At the r2SCAN+rVV10 level, ZnCdRbSb2 (space group Cmme, no. 67) shows a formation energy of -0.31 eV atom⁻¹. According to r²SCAN, lithium magnesium orthosilicate (space group I-4, no. 82) has a r2SCAN-calculated ε_inf of 2.60.